| formula | case | theory | remark | result |
|---|---|---|---|---|
| a-InGaZnO4 cooled at a rate of 3 × 10¹² K/s | O atom (neighbours Ga at 2.04 Å (which has 5 O), In at 2.09 Å (5 O), In at 2.19 Å (6 O), In at 2.32 Å (4 O); 2.78 Å from the defect) at an O vacancy (charge +1; the missing O was bonded to 1 In, 1 Ga and 1 Zn; nearest metals In at 2.0 Å, Zn at 2.0 Å, Ga at 2.6 Å, Ga at 3.2 Å and In at 3.8 Å) | HSE06 on r2SCAN geometries | a learned potential made the glass; it may ionize in a larger cell; this form is never the stable one in HSE06 | integrated s spin density within the atom's PAW sphere 0.007 electrons; p-electron spin moment of the atom within its PAW sphere 0.029 electrons |
| OH-terminated amorphous SiO2 (4.1 OH nm⁻²) | reaction O-H* + MoOCl4 → O-MoOCl3* + HCl at a full inhibitor layer of acetic acid (bound by AcOH + OH* → C2H3O2* + H2O; 3.4 per nm²), surface cell area 1.45 nm² | r2SCAN+rVV10 | not checked against measurements; one patch of a glass that a learned potential made; the separated products may be too high; the slab has a lower form | reaction energy including product desorption, relative to the separated reactants 0.60 eV |